First-principles data

## wurtzite GaN (space group P6_3mc, no. 186), As on the N site neighboring interstitial F, charge 0, spin 1/2, about Cs symmetry, nucleus: Ga with 3 N at 1.93 to 1.94 Å and 1 As at 2.30 Å, 2.3 Å from the atom with the most spin, mean of 2 alike
r2SCAN on HSE06 geometries results
remark: this charge is never the stable one
C_Q(⁶⁹Ga): 11.4 MHz
integrated spin magnetization in the atom's Voronoi volume: 0.006 electrons

## beta-Ga2O3, F on the O site neighboring Li on the Ga site, charge 0, spin 1/2, on the Ga site with 4 O at a mean 1.84 Å and the O site with 3 Ga at a mean 1.91 Å, about C1 symmetry, nucleus: Ga with 6 O at 1.92 to 2.08 Å, 2.02 Å from the atom with the most spin
PBEsol on HSE06 geometries results
C_Q(⁶⁹Ga): -7.41 MHz
integrated spin magnetization in the atom's Voronoi volume: -0.005 electrons